| crystal | case | method | remark | CBM depth below vacuum [eV] |
|---|---|---|---|---|
| ordered GeS0.5Se0.5 | neutral selenium vacancy in a sheet, 32-atom cell | r2SCAN meta-GGA | doubtful | 3.59 |